amorphous In-Ga-Zn oxide (In:Ga:Zn = 1:3:6), O atom (bonded to 2 Ga and 2 Zn; 2.94 Å from the defect) at interstitial H (charge -1; as H on metal; nearest metals Zn at 1.6 Å, Zn at 1.7 Å, Ga at 2.3 Å, Zn at 2.8 Å and In at 3.1 Å) by r²SCAN (remark: not checked against measurements; a learned potential made the glass; usually not the lowest form at this charge; without the cell's charged background, about 0.2 eV higher per unit of positive charge; with the core hole its sign may differ) → O 1s binding energy shift in the initial-state approximation, relative to the O mean in the pristine film 0.48 eV, initial-state chemical shift of the O 1s XPS binding energy from the same atom's defect-free value -0.10 eV
amorphous InGaZnO4 of low density (5.53 g/cm³), O atom (bonded to 3 In and 1 Zn; 3.72 Å from the defect) at interstitial H (charge -1; as a hydroxyl; nearest metals Ga at 2.3 Å, Zn at 2.6 Å, In at 2.8 Å, In at 2.8 Å and Zn at 2.9 Å) by r²SCAN (remark: not checked against measurements; a learned potential made the glass; it may ionize in a larger cell; metals trap two of the electrons, and in HSE06 such forms are almost never as stable as charge +1; includes a lasting rearrangement of the glass; without the cell's charged background, about 0.2 eV higher per unit of positive charge; with the core hole its sign may differ) → O 1s binding energy shift in the initial-state approximation, relative to the O mean in the pristine film 0.09 eV, initial-state chemical shift of the O 1s XPS binding energy from the same atom's defect-free value 0.04 eV
amorphous In-Ga-Zn oxide (In:Ga:Zn = 5:1:3), O atom (bonded to 2 In, 1 Ga and 1 Zn; 2.69 Å from the defect) at an O vacancy holding one H (charge -1; as H on metal; the missing O was bonded to 1 Ga and 2 Zn; nearest metals In at 1.6 Å, In at 1.8 Å, Zn at 1.9 Å, Zn at 3.5 Å and In at 3.6 Å) by r²SCAN (remark: not checked against measurements; a learned potential made the glass; it may ionize in a larger cell; metals trap two of the electrons, and in HSE06 such forms are almost never as stable as charge +1; without the cell's charged background, about 0.2 eV higher per unit of positive charge; with the core hole its sign may differ) → O 1s binding energy shift in the initial-state approximation, relative to the O mean in the pristine film 0.02 eV, initial-state chemical shift of the O 1s XPS binding energy from the same atom's defect-free value -0.06 eV
amorphous In-Zn oxide (In:Zn = 1:5), O atom (bonded to 4 Zn; 2.62 Å from the defect) at an O vacancy (charge +2; the missing O was bonded to 4 Zn; nearest metals Zn at 1.7 Å, Zn at 2.1 Å, Zn at 2.9 Å, Zn at 2.9 Å and Zn at 3.0 Å) by r²SCAN (remark: not checked against measurements; a learned potential made the glass; without the cell's charged background, about 0.2 eV higher per unit of positive charge; with the core hole its sign may differ) → O 1s binding energy shift in the initial-state approximation, relative to the O mean in the pristine film 0.04 eV, initial-state chemical shift of the O 1s XPS binding energy from the same atom's defect-free value 0.05 eV
amorphous ternary oxide containing indium and zinc in a mole ratio of 1 to 1, O atom (bonded to 3 In and 1 Zn; 2.79 Å from the defect) at an O vacancy (charge +2; the missing O was bonded to 4 In; nearest metals In at 2.3 Å, In at 2.3 Å, In at 2.3 Å, In at 2.5 Å and In at 3.3 Å) by r²SCAN (remark: not checked against measurements; a learned potential made the glass; the structure isn't a minimum in HSE06; includes a lasting rearrangement of the glass; without the cell's charged background, about 0.2 eV higher per unit of positive charge; with the core hole its sign may differ) → O 1s binding energy shift in the initial-state approximation, relative to the O mean in the pristine film 0.18 eV, initial-state chemical shift of the O 1s XPS binding energy from the same atom's defect-free value 0.46 eV
amorphous In-Ga-Zn-O (In:Ga:Zn = 1:1:4), O atom (bonded to 4 Zn; to 3 Zn without the defect; 2.76 Å from the defect) at an O vacancy holding two H (charge +2; as one H on metal and a hydroxyl; the missing O was bonded to 4 Zn; nearest metals Zn at 2.0 Å, Zn at 2.3 Å, Zn at 2.3 Å, Zn at 2.3 Å and Zn at 3.5 Å) by r²SCAN (remark: not checked against measurements; a learned potential made the glass; without the cell's charged background, about 0.2 eV higher per unit of positive charge; with the core hole its sign may differ) → O 1s binding energy shift in the initial-state approximation, relative to the O mean in the pristine film 0.50 eV, initial-state chemical shift of the O 1s XPS binding energy from the same atom's defect-free value 1.02 eV
amorphous In-Ga-Zn oxide (In:Ga:Zn = 2:2:1), O atom (of a hydroxyl; neighbours Ga at 1.86 Å (which has 4 O), In at 2.09 Å (6 O); H at 1.034 Å; 1.03 Å from the defect) at interstitial H (charge +1; as a hydroxyl; nearest metals Ga at 2.5 Å, Ga at 2.5 Å, In at 2.6 Å, Ga at 2.7 Å and In at 3.1 Å) by r²SCAN (remark: not checked against measurements; a learned potential made the glass; without the cell's charged background, about 0.2 eV higher per unit of positive charge; with the core hole its sign may differ) → O 1s binding energy shift in the initial-state approximation, relative to the O mean in the pristine film 0.42 eV, initial-state chemical shift of the O 1s XPS binding energy from the same atom's defect-free value 0.21 eV
amorphous In-Ga-Zn-O (In:Ga:Zn = 3:1:2), O atom (bonded to 2 In and 2 Zn; 3.98 Å from the defect) at interstitial H (charge -1; as H on metal; nearest metals Zn at 1.7 Å, In at 2.0 Å, Ga at 2.9 Å, Zn at 2.9 Å and Zn at 3.2 Å) by r²SCAN (remark: not checked against measurements; a learned potential made the glass; usually not the lowest form at this charge; without the cell's charged background, about 0.2 eV higher per unit of positive charge; with the core hole its sign may differ) → O 1s binding energy shift in the initial-state approximation, relative to the O mean in the pristine film 0.25 eV, initial-state chemical shift of the O 1s XPS binding energy from the same atom's defect-free value 0.04 eV
amorphous In-Ga-Zn oxide (In:Ga:Zn = 2:1:2), O atom (bonded to 1 In, 1 Ga and 1 Zn; 2.83 Å from the defect) at an O vacancy holding one H (charge -1; as H on metal; the missing O was bonded to 2 In, 1 Ga and 1 Zn; nearest metals Zn at 1.9 Å, In at 2.0 Å, In at 2.5 Å, Ga at 2.6 Å and Zn at 3.2 Å) by r²SCAN (remark: not checked against measurements; a learned potential made the glass; metals trap two of the electrons, and in HSE06 such forms are almost never as stable as charge +1; without the cell's charged background, about 0.2 eV higher per unit of positive charge; with the core hole its sign may differ) → O 1s binding energy shift in the initial-state approximation, relative to the O mean in the pristine film -0.08 eV, initial-state chemical shift of the O 1s XPS binding energy from the same atom's defect-free value 0.26 eV
amorphous In-Ga-Zn-O (In:Ga:Zn = 1:2:1), O atom (bonded to 1 In and 2 Zn; 3.10 Å from the defect) at an O vacancy (charge 0; the missing O was bonded to 2 Ga and 1 Zn; nearest metals Zn at 1.6 Å, Ga at 1.6 Å, Ga at 1.6 Å, Ga at 3.1 Å and Ga at 3.3 Å) by r²SCAN (remark: not checked against measurements; a learned potential made the glass; with the core hole its sign may differ) → O 1s binding energy shift in the initial-state approximation, relative to the O mean in the pristine film -0.22 eV, initial-state chemical shift of the O 1s XPS binding energy from the same atom's defect-free value 0.00 eV
amorphous In-Ga-Zn-O (In:Ga:Zn = 2:1:1), O atom (bonded to 2 In and 2 Zn; 3.79 Å from the defect) at an O vacancy holding one H (charge -1; as H on metal; the missing O was bonded to 2 In and 1 Ga; nearest metals Ga at 1.5 Å, In at 1.7 Å, In at 2.3 Å, Ga at 3.8 Å and In at 3.9 Å) by r²SCAN (remark: not checked against measurements; a learned potential made the glass; metals trap two of the electrons, and in HSE06 such forms are almost never as stable as charge +1; without the cell's charged background, about 0.2 eV higher per unit of positive charge; with the core hole its sign may differ) → O 1s binding energy shift in the initial-state approximation, relative to the O mean in the pristine film -0.30 eV, initial-state chemical shift of the O 1s XPS binding energy from the same atom's defect-free value 0.04 eV
amorphous In-Ga-Zn oxide (In:Ga:Zn = 4:1:1), O atom (bonded to 3 In and 1 Zn; 3.77 Å from the defect) at interstitial H (charge -1; as a hydroxyl; nearest metals In at 2.6 Å, In at 2.6 Å, Zn at 2.7 Å, In at 2.8 Å and In at 2.8 Å) by r²SCAN (remark: not checked against measurements; a learned potential made the glass; metals trap two of the electrons, and in HSE06 such forms are almost never as stable as charge +1; without the cell's charged background, about 0.2 eV higher per unit of positive charge; with the core hole its sign may differ) → O 1s binding energy shift in the initial-state approximation, relative to the O mean in the pristine film -0.19 eV, initial-state chemical shift of the O 1s XPS binding energy from the same atom's defect-free value 0.09 eV
amorphous ternary oxide containing indium and gallium in a mole ratio of 1 to 2, O atom (bonded to 1 In and 2 Ga; 3.27 Å from the defect) at interstitial H (charge -1; as H on metal; nearest metals Ga at 1.5 Å, Ga at 2.2 Å, Ga at 2.8 Å, Ga at 3.1 Å and Ga at 3.7 Å) by r²SCAN (remark: not checked against measurements; a learned potential made the glass; usually not the lowest form at this charge; includes a lasting rearrangement of the glass; without the cell's charged background, about 0.2 eV higher per unit of positive charge; with the core hole its sign may differ) → O 1s binding energy shift in the initial-state approximation, relative to the O mean in the pristine film -0.62 eV, initial-state chemical shift of the O 1s XPS binding energy from the same atom's defect-free value -0.10 eV
amorphous ternary oxide containing indium and gallium in a mole ratio of 3 to 1, O atom (bonded to 4 In; 3.85 Å from the defect) at interstitial H (charge -1; as H on metal; nearest metals In at 1.8 Å, In at 2.0 Å, Ga at 2.8 Å, In at 3.0 Å and Ga at 3.1 Å) by r²SCAN (remark: not checked against measurements; a learned potential made the glass; usually not the lowest form at this charge; without the cell's charged background, about 0.2 eV higher per unit of positive charge; with the core hole its sign may differ) → O 1s binding energy shift in the initial-state approximation, relative to the O mean in the pristine film -0.29 eV, initial-state chemical shift of the O 1s XPS binding energy from the same atom's defect-free value 0.01 eV
amorphous In-Ga-Zn oxide (In:Ga:Zn = 1:1:2), O atom (bonded to 1 In and 3 Zn; 3.31 Å from the defect) at interstitial H (charge +1; as a hydroxyl; nearest metals In at 2.5 Å, Zn at 2.5 Å, In at 2.7 Å, In at 2.7 Å and Zn at 2.7 Å) by r²SCAN (remark: not checked against measurements; a learned potential made the glass; without the cell's charged background, about 0.2 eV higher per unit of positive charge; with the core hole its sign may differ) → O 1s binding energy shift in the initial-state approximation, relative to the O mean in the pristine film 0.49 eV, initial-state chemical shift of the O 1s XPS binding energy from the same atom's defect-free value 0.12 eV
amorphous ternary oxide containing indium and zinc in a mole ratio of 5 to 1, O atom (bonded to 3 In and 1 Zn; 3.97 Å from the defect) at an O vacancy holding one H (charge -1; as H on metal; the missing O was bonded to 3 In; nearest metals In at 1.9 Å, In at 2.0 Å, In at 2.4 Å, In at 2.7 Å and Zn at 4.0 Å) by r²SCAN (remark: not checked against measurements; a learned potential made the glass; the structure isn't a minimum in HSE06; it may ionize in a larger cell; metals trap two of the electrons, and in HSE06 such forms are almost never as stable as charge +1; without the cell's charged background, about 0.2 eV higher per unit of positive charge; with the core hole its sign may differ) → O 1s binding energy shift in the initial-state approximation, relative to the O mean in the pristine film 0.10 eV, initial-state chemical shift of the O 1s XPS binding energy from the same atom's defect-free value 0.20 eV
amorphous In2O3, O atom (neighbours In at 2.12 Å (which has 5 O), In at 2.15 Å (5 O), In at 2.24 Å (4 O), In at 2.43 Å (5 O); 2.59 Å from the defect) at interstitial H (charge -1; as H on metal; nearest metals In at 1.9 Å, In at 1.9 Å, In at 2.6 Å, In at 2.6 Å and In at 3.8 Å) by r²SCAN (remark: not checked against measurements; a learned potential made the glass; usually not the lowest form at this charge; without the cell's charged background, about 0.2 eV higher per unit of positive charge; with the core hole its sign may differ) → O 1s binding energy shift in the initial-state approximation, relative to the O mean in the pristine film 0.09 eV, initial-state chemical shift of the O 1s XPS binding energy from the same atom's defect-free value -0.36 eV
amorphous In-Zn oxide (In:Zn = 1:3), O atom (bonded to 2 In and 2 Zn; 2.64 Å from the defect) at interstitial H (charge -1; as H on metal; nearest metals In at 2.0 Å, In at 2.1 Å, Zn at 2.4 Å, Zn at 2.6 Å and Zn at 2.7 Å) by r²SCAN (remark: not checked against measurements; a learned potential made the glass; usually not the lowest form at this charge; without the cell's charged background, about 0.2 eV higher per unit of positive charge; with the core hole its sign may differ) → O 1s binding energy shift in the initial-state approximation, relative to the O mean in the pristine film -0.26 eV, initial-state chemical shift of the O 1s XPS binding energy from the same atom's defect-free value -0.29 eV
amorphous ternary oxide containing indium and gallium in a mole ratio of 2 to 1, O atom (bonded to 3 In and 1 Ga; 2.78 Å from the defect) at an O vacancy holding one H (charge +1; as H on metal; the missing O was bonded to 1 In and 2 Ga; nearest metals Ga at 2.1 Å, Ga at 2.5 Å, In at 3.1 Å, Ga at 3.2 Å and Ga at 3.6 Å) by r²SCAN (remark: not checked against measurements; a learned potential made the glass; without the cell's charged background, about 0.2 eV higher per unit of positive charge; with the core hole its sign may differ) → O 1s binding energy shift in the initial-state approximation, relative to the O mean in the pristine film 0.26 eV, initial-state chemical shift of the O 1s XPS binding energy from the same atom's defect-free value 0.14 eV
amorphous In-Ga oxide (In:Ga = 1:5), O atom (bonded to 2 In and 1 Ga; 2.84 Å from the defect) at an O vacancy holding one H (charge +1; as H on metal; the missing O was bonded to 1 In and 3 Ga; nearest metals Ga at 2.0 Å, In at 2.3 Å, Ga at 2.4 Å, Ga at 2.9 Å and In at 3.6 Å) by r²SCAN (remark: not checked against measurements; a learned potential made the glass; without the cell's charged background, about 0.2 eV higher per unit of positive charge; with the core hole its sign may differ) → O 1s binding energy shift in the initial-state approximation, relative to the O mean in the pristine film -0.36 eV, initial-state chemical shift of the O 1s XPS binding energy from the same atom's defect-free value -0.03 eV
amorphous Ga-Zn oxide (Ga:Zn = 2:1), O atom (bonded to 1 Ga and 2 Zn; 3.27 Å from the defect) at an O vacancy holding one H (charge +1; as H on metal; the missing O was bonded to 3 Ga; nearest metals Ga at 1.8 Å, Ga at 2.0 Å, Ga at 2.3 Å, Ga at 3.3 Å and Zn at 3.4 Å) by r²SCAN (remark: not checked against measurements; a learned potential made the glass; without the cell's charged background, about 0.2 eV higher per unit of positive charge; with the core hole its sign may differ) → O 1s binding energy shift in the initial-state approximation, relative to the O mean in the pristine film -0.52 eV, initial-state chemical shift of the O 1s XPS binding energy from the same atom's defect-free value 0.08 eV
amorphous In-Ga-Zn-O (In:Ga:Zn = 10:1:1), O atom (bonded to 3 In and 1 Ga; 2.65 Å from the defect) at an O vacancy (charge 0; the missing O was bonded to 3 In; nearest metals In at 1.3 Å, In at 1.9 Å, In at 2.5 Å, In at 3.6 Å and In at 3.6 Å) by r²SCAN (remark: not checked against measurements; a learned potential made the glass; includes a lasting rearrangement of the glass; with the core hole its sign may differ) → O 1s binding energy shift in the initial-state approximation, relative to the O mean in the pristine film -0.03 eV, initial-state chemical shift of the O 1s XPS binding energy from the same atom's defect-free value 0.15 eV
amorphous In-Ga-Zn-O (In:Ga:Zn = 2:1:3), O atom (neighbours Zn at 1.89 Å (which has 5 O), Ga at 1.92 Å (4 O), Zn at 1.97 Å (4 O), In at 2.45 Å (6 O); 3.93 Å from the defect) at an O vacancy (charge +2; the missing O was bonded to 2 In, 1 Ga and 1 Zn; nearest metals In at 2.2 Å, Ga at 2.3 Å, In at 2.3 Å, Zn at 2.9 Å and Zn at 3.4 Å) by r²SCAN (remark: not checked against measurements; a learned potential made the glass; includes a lasting rearrangement of the glass; without the cell's charged background, about 0.2 eV higher per unit of positive charge; with the core hole its sign may differ) → O 1s binding energy shift in the initial-state approximation, relative to the O mean in the pristine film 0.14 eV, initial-state chemical shift of the O 1s XPS binding energy from the same atom's defect-free value 0.41 eV
amorphous ternary oxide containing gallium and zinc in a mole ratio of 1 to 1, O atom (bonded to 3 Zn; 3.35 Å from the defect) at an O vacancy (charge +2; the missing O was bonded to 2 Ga and 2 Zn; nearest metals Ga at 1.8 Å, Ga at 2.4 Å, Zn at 2.5 Å, Zn at 2.8 Å and Zn at 2.8 Å) by r²SCAN (remark: not checked against measurements; a learned potential made the glass; includes a lasting rearrangement of the glass; without the cell's charged background, about 0.2 eV higher per unit of positive charge; with the core hole its sign may differ) → O 1s binding energy shift in the initial-state approximation, relative to the O mean in the pristine film -0.74 eV, initial-state chemical shift of the O 1s XPS binding energy from the same atom's defect-free value 0.34 eV
amorphous In-Ga-Zn-O (In:Ga:Zn = 1:3:2), O atom (bonded to 2 In and 2 Ga; to 2 In and 1 Ga without the defect; 3.95 Å from the defect) at interstitial H (charge -1; as a hydroxyl; nearest metals Zn at 2.4 Å, In at 2.7 Å, In at 2.8 Å, Ga at 2.8 Å and Ga at 3.0 Å) by r²SCAN (remark: not checked against measurements; a learned potential made the glass; it may ionize in a larger cell; metals trap two of the electrons, and in HSE06 such forms are almost never as stable as charge +1; without the cell's charged background, about 0.2 eV higher per unit of positive charge; with the core hole its sign may differ) → O 1s binding energy shift in the initial-state approximation, relative to the O mean in the pristine film 0.14 eV, initial-state chemical shift of the O 1s XPS binding energy from the same atom's defect-free value 0.17 eV
amorphous Ga2O3, O atom (bonded to 2 Ga; to 4 Ga without the defect; 1.98 Å from the defect) at an O vacancy (charge +2; the missing O was bonded to 4 Ga; nearest metals Ga at 1.9 Å, Ga at 2.1 Å, Ga at 2.4 Å, Ga at 2.6 Å and Ga at 3.1 Å) by r²SCAN (remark: not checked against measurements; a learned potential made the glass; without the cell's charged background, about 0.2 eV higher per unit of positive charge; with the core hole its sign may differ) → O 1s binding energy shift in the initial-state approximation, relative to the O mean in the pristine film -0.04 eV, initial-state chemical shift of the O 1s XPS binding energy from the same atom's defect-free value 0.37 eV
amorphous ternary oxide containing gallium and zinc in a mole ratio of 1 to 5, O atom (bonded to 2 Ga and 1 Zn; to 2 Ga and 2 Zn without the defect; 2.71 Å from the defect) at an O vacancy holding two H (charge 0; as two H on metals; the missing O was bonded to 2 Ga and 1 Zn; nearest metals Ga at 1.7 Å, Zn at 1.9 Å, Ga at 2.9 Å, Zn at 3.4 Å and Zn at 3.6 Å) by r²SCAN (remark: not checked against measurements; a learned potential made the glass; includes a lasting rearrangement of the glass; with the core hole its sign may differ) → O 1s binding energy shift in the initial-state approximation, relative to the O mean in the pristine film 0.49 eV, initial-state chemical shift of the O 1s XPS binding energy from the same atom's defect-free value -0.65 eV
amorphous In-Ga-Zn oxide (In:Ga:Zn = 5:1:6), O atom (bonded to 2 In and 2 Zn; 2.89 Å from the defect) at interstitial H (charge -1; as a hydroxyl; nearest metals Zn at 2.4 Å, Zn at 2.5 Å, In at 2.7 Å, Zn at 2.9 Å and Zn at 3.3 Å) by r²SCAN (remark: not checked against measurements; a learned potential made the glass; it may ionize in a larger cell; metals trap two of the electrons, and in HSE06 such forms are almost never as stable as charge +1; without the cell's charged background, about 0.2 eV higher per unit of positive charge; with the core hole its sign may differ) → O 1s binding energy shift in the initial-state approximation, relative to the O mean in the pristine film 0.53 eV, initial-state chemical shift of the O 1s XPS binding energy from the same atom's defect-free value -0.16 eV
amorphous In-Ga-Zn-O (In:Ga:Zn = 3:1:1), O atom (bonded to 2 In, 1 Ga and 1 Zn; 3.92 Å from the defect) at interstitial H (charge -1; as H on metal; nearest metals In at 1.9 Å, In at 1.9 Å, Ga at 2.7 Å, Zn at 3.0 Å and Zn at 3.0 Å) by r²SCAN (remark: not checked against measurements; a learned potential made the glass; usually not the lowest form at this charge; includes a lasting rearrangement of the glass; without the cell's charged background, about 0.2 eV higher per unit of positive charge; with the core hole its sign may differ) → O 1s binding energy shift in the initial-state approximation, relative to the O mean in the pristine film 0.13 eV, initial-state chemical shift of the O 1s XPS binding energy from the same atom's defect-free value -0.07 eV
amorphous ternary oxide containing indium and zinc in a mole ratio of 2 to 1, O atom (bonded to 3 In and 1 Zn; 3.82 Å from the defect) at an O vacancy holding two H (charge 0; as two H on metals; the missing O was bonded to 2 In and 2 Zn; nearest metals In at 2.1 Å, Zn at 2.2 Å, Zn at 2.3 Å, In at 2.3 Å and Zn at 3.3 Å) by r²SCAN (remark: not checked against measurements; a learned potential made the glass; with the core hole its sign may differ) → O 1s binding energy shift in the initial-state approximation, relative to the O mean in the pristine film 0.11 eV, initial-state chemical shift of the O 1s XPS binding energy from the same atom's defect-free value 0.01 eV
amorphous In-Ga-Zn oxide (In:Ga:Zn = 3:2:1), O atom (bonded to 1 In and 2 Ga; 2.70 Å from the defect) at an O vacancy (charge 0; the missing O was bonded to 2 In and 2 Ga; nearest metals In at 1.9 Å, Ga at 2.2 Å, In at 2.3 Å, Ga at 2.4 Å and In at 2.9 Å) by r²SCAN (remark: not checked against measurements; a learned potential made the glass; with the core hole its sign may differ) → O 1s binding energy shift in the initial-state approximation, relative to the O mean in the pristine film 0.15 eV, initial-state chemical shift of the O 1s XPS binding energy from the same atom's defect-free value 0.27 eV